DFT results

crystal & case & method & remark & result \\
\hline
manganese–tin neutral-atom pair in isolation & lowest electronic state found, the interaction energy over the bare nuclei's repulsion & scalar-relativistic r2SCAN & not checked against measurements & interatomic screening function at 2.2 Å separation -0.000152; interatomic screening function at 2.4 Å separation -0.000248 \\
fluorine–barium neutral-atom pair in isolation & lowest electronic state found, the interaction energy over the bare nuclei's repulsion & scalar-relativistic r2SCAN & not checked against measurements & interatomic screening function at 0.5 Å separation 0.0660; interatomic screening function at 0.6 Å separation 0.0458; interatomic screening function at 0.7 Å separation 0.0329; interatomic screening function at 0.8 Å separation 0.0230; interatomic screening function at 0.9 Å separation 0.0154; interatomic screening function at 1 Å separation 0.0100 \\